DFT results

Q: What does DFT (r2SCAN) give for Al on Y's site next to Si on Y's site in cubic Y2O3 (space group Ia-3) (charge -1, on the Y site with 6 O at 2.28 Å and the Y site with 6 O at 2.25 to 2.33 Å, atom: O with 1 Al at 1.79 Å and 2 Y at 2.26 to 2.40 Å, 1.8 Å from the defect)?
A: The ground-state q_Bader(O) is -1.56 e and the O Bader charge variation ΔQ with respect to the perfect lattice is -0.09 e.

Q: What does r²SCAN on r²SCAN+rVV10 geometries give for a surface O atom (bonded to 2 Hf, and to Al of the adsorbate; 1.4 Å below the adsorbate-free surface's top heavy atom) beside the adsorbed product of the step O-AlMe2* + H2O → O-AlMe(OH)* + CH4 (earlier: AlMe3 monomer binds at O-H and loses Me as CH4) on amorphous HfO2 bearing 6.7 OH groups per square nanometer (θ = 0.84 nm⁻²) (remark: one small patch, and a learned potential made the glass; the product may have lower forms)?
A: The Bader atomic charge q(O) in the electronic ground state is -1.45 e and the Bader charge of O with the core hole (hole charge included) is -0.84 e.

Q: What does r²SCAN on r²SCAN+rVV10 geometries give for an O atom (in C6MoO5; bonded to C, and to Ti of the surface) of reacted Mo(CO)6 (split into C6MoO5 (on Si and Ti) and O (on Si and Ti)) on pristine C54 TiSi2(001) (θ = 0.64 nm⁻²) (remark: the thin slab distorts; the surface is metastable, as it has a lower form; other products may be lower)?
A: The Bader atomic charge q(O) in the electronic ground state is -1.25 e, the Bader charge of O with the core hole (hole charge included) is -0.79 e and the increase in the adsorbate's Bader electron population with the core hole (an overestimate of the charge transfer) is 0.67.

Q: What does DFT (r2SCAN) give for the gallium–fluorine complex (Ga_Zr–F_i) in monoclinic zirconium dioxide (charge 0, on the O site with 3 Zr at 2.05 to 2.16 Å, atom: O with 1 Ga at 2.00 Å and 3 Zr at 2.23 to 2.36 Å, 2.0 Å from the defect)?
A: The ground-state q_Bader(O) is -1.35 e and the O Bader charge variation ΔQ with respect to the perfect lattice is 0.01 e.

Task: estimate the r²SCAN on r²SCAN+rVV10 geometries result for an O atom (bonded to Mo; one of 2 alike) of intact adsorbed MoO2Cl2 on AlN(10-10), with one F on each top Al and one H on each top N (coverage 1.08 per nm²).
Answer: Bader atomic charge q(O) in the electronic ground state -0.70 e, Bader charge of O with the core hole (hole charge included) -0.45 e and increase in the adsorbate's Bader electron population with the core hole (an overestimate of the charge transfer) 0.12

Task: estimate the DFT (r2SCAN) result for the strontium–tungsten complex (Sr_Hf–W_Hf) in ordered Hf0.5Zr0.5O2 (space group Pc) (0 charge state, polar o-phase, Hf and Zr ordered on alternate (001) planes).
Answer: Bader charge on a single O atom at 3.2 Å from the defect centre, the higher of 2 distinct values there -1.25 e, net atomic charge from Bader analysis for one O atom 3.7 Å from the center of the defect -1.24 e, net atomic charge from Bader analysis for one O atom 3.8 Å from the center of the defect -1.34 e, net atomic charge from Bader analysis for one O atom 3.9 Å from the center of the defect -1.31 e, net atomic charge from Bader analysis for one O atom 4.0 Å from the center of the defect -1.32 e and net atomic charge from Bader analysis for one O atom 4.2 Å from the center of the defect -1.32 e

Q: What does r²SCAN on r²SCAN+rVV10 geometries give for an O atom (bonded to H and C, and to Ir of the surface) of intact adsorbed tBuOH on adsorbate-free Ir (111) facet (θ = 0.98 nm⁻²)?
A: The Bader atomic charge q(O) in the electronic ground state is -1.14 e, the Bader charge of O with the core hole (hole charge included) is -0.81 e and the increase in the adsorbate's Bader electron population with the core hole (an overestimate of the charge transfer) is 0.40.

Q: What does DFT (r2SCAN) give for Al on La's site next to Ge on La's site in hexagonal La2O3 (space group P-3m1) (charge -1)?
A: The net atomic charge from Bader analysis for one O atom 0.9 Å from the center of the defect is -1.49 e, the net atomic charge from Bader analysis for one O atom 2.1 Å from the center of the defect is -1.52 e, the average net Bader charge of 2 oxygen atoms at a distance of 2.5 Å from the defect centre is -1.37 e, the average net Bader charge of 2 oxygen atoms at a distance of 2.9 Å from the defect centre is -1.53 e, the average net Bader charge of 2 lanthanum atoms at a distance of 3.2 Å from the defect centre is 2.10 e and the net atomic charge from Bader analysis for one O atom 3.5 Å from the center of the defect is -1.40 e.

Q: What does DFT (r2SCAN) give for Re on Ti's site in rutile TiO2 (space group P42/mnm) (charge +3, atom: O with 1 Re at 1.86 Å and 2 Ti at 2.10 to 2.12 Å, 1.9 Å from the defect)?
A: The ground-state q_Bader(O) is -1.06 e and the O Bader charge variation ΔQ with respect to the perfect lattice is 0.11 e.

Task: estimate the r²SCAN on r²SCAN+rVV10 geometries result for an O atom (in a molecule with no bond to the surface; bonded to C; accepting an H bond from O) of intact adsorbed butanal on α-cristobalite SiO2(101) with 2.4 OSiMe3 and 2.4 OH per nm² (coverage 0.61 per nm²) (remark: one of several forms of this termination; at best metastable, as a reacted form is lower).
Answer: Bader atomic charge q(O) in the electronic ground state -1.17 e

Task: estimate the r²SCAN on r²SCAN+rVV10 geometries result for a surface O atom (bonded to 4 Zn; 1.7 Å below the adsorbate-free surface's top heavy atom) beside reacted hexafluoroacetylacetone (enol) (split into C5HF6O2 (on Zn) and H (on O)) on fluorinated wurtzite ZnO(10-10) (F coverage 11.9 nm⁻²) (θ = 0.75 nm⁻²) (remark: the surface is metastable, as it has a lower form; other products may be lower).
Answer: Bader atomic charge q(O) in the electronic ground state -1.23 e and Bader charge of O with the core hole (hole charge included) -0.78 e

Task: estimate the r²SCAN on r²SCAN+rVV10 geometries result for an O atom (in C8H19N2OW; bonded to H and W; accepting an H bond from O) of the adsorbed product of the step O-W(NtBu)2(NMe2)* + H2O → O-W(NtBu)2(OH)* + HNMe2 (earlier: W(NtBu)2(NMe2)2 binds at O-H and loses NMe2 as HNMe2) on amorphous InGaZnO4 bearing 6.9 OH groups per square nanometer (θ = 0.86 nm⁻²) (remark: one small patch, and a learned potential made the glass; the surface is metastable, as it has a lower form; the product may have lower forms).
Answer: Bader atomic charge q(O) in the electronic ground state -1.20 e, Bader charge of O with the core hole (hole charge included) -0.96 e and increase in the adsorbate's Bader electron population with the core hole (an overestimate of the charge transfer) 0.20

Q: What does DFT (r2SCAN) give for the gallium–scandium complex (Ga_Mg–Sc_Mg) in magnesium oxide (MgO) (charge 0, atom: O with 4 Mg at 1.90 to 2.15 Å, 1 Sc at 2.11 Å and 1 Ga at 2.47 Å, 2.1 Å from the defect)?
A: The ground-state q_Bader(O) is -1.58 e and the O Bader charge variation ΔQ with respect to the perfect lattice is 0.09 e.

Task: estimate the DFT (r2SCAN) result for the aluminum–oxygen complex (Al_B–O_N) in h-boron nitride (space group P6_3/mmc) (at the measured lattice, charge +1, atom: O with 2 B at 1.45 Å and 1 Al at 1.79 Å, part of the defect).
Answer: ground-state q_Bader(O) -1.65 e

Q: What does DFT (r2SCAN) give for In on Ga's site next to interstitial Ga in β-Ga2O3 (space group C2/m) (charge +3, on the Ga site with 4 O at 1.84 to 1.87 Å and the Ga site with 6 O at 1.94 to 2.07 Å)?
A: The net atomic charge from Bader analysis for one O atom 1.2 Å from the center of the defect is -1.32 e, the net atomic charge from Bader analysis for one Ga atom 1.3 Å from the center of the defect is 1.85 e, the net atomic charge from Bader analysis for one Ga atom 2.1 Å from the center of the defect is 1.95 e, the net atomic charge from Bader analysis for one O atom 2.1 Å from the center of the defect is -1.30 e, the net atomic charge from Bader analysis for one O atom 2.3 Å from the center of the defect is -1.29 e and the average net Bader charge of 2 oxygen atoms at a distance of 2.4 Å from the defect centre is -1.28 e.

Task: estimate the DFT (r2SCAN) result for the lanthanum–phosphorus complex (La_Hf–P_Si) in hafnium silicate (HfSiO4) (space group I4_1/amd) (in the q = -2 charge state).
Answer: net atomic charge from Bader analysis for one O atom 0.5 Å from the center of the defect -1.47 e, net atomic charge from Bader analysis for one O atom 2.2 Å from the center of the defect -1.47 e, net atomic charge from Bader analysis for one O atom 2.4 Å from the center of the defect -1.46 e, Bader charge of one O atom 2.7 Å from the defect center (lower value of the 2 types at that distance) -1.50 e, Bader charge on a single O atom at 2.7 Å from the defect centre, the higher of 2 distinct values there -1.21 e and net atomic charge from Bader analysis for one O atom 2.9 Å from the center of the defect -1.44 e

Task: estimate the DFT (r2SCAN) result for N on O's site next to a vacancy of O in ZrSiO4 (space group I41/amd) (charge +3, atom: O with 1 N at 1.56 Å, 1 Si at 1.72 Å and 1 Zr at 2.18 Å, 1.6 Å from the defect).
Answer: ground-state q_Bader(O) -1.09 e and O Bader charge variation ΔQ with respect to the perfect lattice 0.39 e

Task: estimate the r²SCAN on r²SCAN+rVV10 geometries result for an O atom (in C11H10Co2O5; bonded to C; O-C 1.16 Å; one of 4 alike) of the adsorbed product of the step CCTBA → CO* + C11H10Co2O5* (CCTBA dissociates at its Co-C bond) on bare Cu(111) (coverage 1.14 per nm²) (remark: the product may have lower forms).
Answer: Bader atomic charge q(O) in the electronic ground state -1.17 e, Bader charge of O with the core hole (hole charge included) -0.75 e, increase in the adsorbate's Bader electron population with the core hole (an overestimate of the charge transfer) 0.84 and range of initial-state O 1s core-level shifts among like atoms (max − min) 0.32 eV

Task: estimate the DFT (r2SCAN) result for an added O atom (bonded to 3 W at 1.99 to 2.13 Å; 1.2 Å outside the electrode's outer plane) at interstitial O (1.2 Å outside the electrode's outer plane) in a stack of W(110)/a-SiO2/W(110) MIM structure with 1.8 added oxygen atoms per nm² (remark: one small model of the interface; the stack has a lower, rebuilt form).
Answer: net atomic charge of O from Bader analysis of the ground state -1.17 e

Q: What does DFT (r2SCAN) give for an O atom (bonded to 1 Mg at 1.99 Å and 2 Zr at 2.00 to 2.05 Å; bonded to the added Mg; 4.2 Å into the monoclinic ZrO2(010) from the electrode's outer plane) at Mg on Zr's site (3.2 Å into the monoclinic ZrO2(010) from the electrode's outer plane) in a stack of monoclinic ZrO2(010) between TiN(001) electrodes with 5.5 more O per nm² (remark: one small model of the interface; includes a wider rearrangement of the stack)?
A: The net atomic charge of O from Bader analysis of the ground state is -1.34 e and the number of screening electrons drawn onto the core-hole atom in states within roughly 1 eV of the Fermi energy is 0.00.

Q: What does r²SCAN on r²SCAN+rVV10 geometries give for a surface O atom (bonded to H and Ga, and to Zn of the adsorbate; donating an H bond to O; level with the adsorbate-free surface's top heavy atom; one of 3 alike) beside the adsorbed product of the step O-H* + ZnEt2 → O-ZnEt* + C2H6 on GaN(0001) with 75% OH and 25% H2O on the top-layer Ga sites (θ = 0.95 nm⁻²) (remark: the slab has an unscreened polarization field; the surface is metastable, as it has a lower form; the product may have lower forms)?
A: The Bader atomic charge q(O) in the electronic ground state is -1.31 e, the Bader charge of O with the core hole (hole charge included) is -0.83 e and the range of initial-state O 1s core-level shifts among like atoms (max − min) is 0.25 eV.

Q: What does r²SCAN on r²SCAN+rVV10 geometries give for a surface O atom (bonded to 2 Al, and to Si of the adsorbate; 0.3 Å above the adsorbate-free surface's top heavy atom) beside reacted SiMe3Cl (split into C3H9Si (on O) and Cl (on Al)) on clean α-Al2O3(1-102) (θ = 0.82 nm⁻²) (remark: other products may be lower)?
A: The Bader atomic charge q(O) in the electronic ground state is -1.68 e and the Bader charge of O with the core hole (hole charge included) is -0.99 e.

Task: estimate the r²SCAN on r²SCAN+rVV10 geometries result for a surface O atom (bonded to H and Si, and to Al of the adsorbate; donating an H bond to O; 0.1 Å above the adsorbate-free surface's top heavy atom) beside intact adsorbed AlMe3 on 4H-SiC(0001), with one OH on each top Si atom (coverage 1.02 per nm²) (remark: an idealized termination).
Answer: Bader atomic charge q(O) in the electronic ground state -1.57 e and Bader charge of O with the core hole (hole charge included) -1.15 e

Q: What does DFT (r2SCAN) give for tin dioxide (SnO2) (space group P4_2/mnm) (rutile structure)?
A: The QTAIM atomic charge of O surrounded by 3 Sn is -1.30 e and the QTAIM atomic charge of Sn surrounded by 6 O is 2.60 e.

Q: What does r²SCAN on r²SCAN+rVV10 geometries give for an O atom (bonded to C and Si) of intact adsorbed Si(OEt)4 on clean, distorted cubic TaN(100) surface (θ = 0.65 nm⁻²) (remark: the thin slab distorts; the surface is metastable, as it has a lower form; the hole is probably overscreened in this small cell)?
A: The Bader charge of O with the core hole (hole charge included) is -0.81 e and the increase in the adsorbate's Bader electron population with the core hole (an overestimate of the charge transfer) is 0.53.

Task: estimate the DFT (r2SCAN) result for an added O atom (bonded to 1 Al at 1.82 Å and 3 W at 2.02 to 2.36 Å; 1.3 Å outside the electrode's outer plane) at interstitial O (1.3 Å outside the electrode's outer plane) in a stack of W(110)/a-Al2O3/W(110) MIM structure with 6.2 added oxygen atoms per nm² (remark: one small model of the interface; the stack has a lower, rebuilt form).
Answer: net atomic charge of O from Bader analysis of the ground state -1.36 e